DFT results

Co2Ni3 (R-3m) by DFT-r2SCAN => electrons per atom (filled shells, Co 3d) 7.7, band centre from the Fermi level (filled shells, Co 3d) -2.93 eV, electrons per atom (filled shells, Ni 3d) 8.8, band centre from the Fermi level (filled shells, Ni 3d) -2.39 eV